## Ag4Au2In [Cm]
optB86b-vdW results
remark: doubtful: it includes the strain energy of another functional's geometry
excess enthalpy over a mechanical mixture of C2/m Ag6In and C2/m Au6In: -43.98 meV per atom